Compound & Symmetry & System & Functional & Remark & Smallest-magnitude principal value of the ¹¹⁹Sn hyperfine tensor [MHz] & Intermediate-magnitude principal component of the tin-119 hyperfine interaction [MHz] & Largest-magnitude principal value of the ¹¹⁹Sn hyperfine tensor [MHz] \\
\hline
rutile SnO$_2$ & P4$_2$/mnm, #136 & (Al$_{\mathrm{Sn}}$ + Ta$_{\mathrm{Sn}}$) complex, charge +1, spin 1/2, about Cs symmetry, nucleus: Sn with 6 O at 2.07 to 2.08 Å, 4.6 Å from the atom with the most spin & hybrid DFT (HSE06) & the isotropic part lacks core polarization & 16.1 & 16.1 & 17.3 \\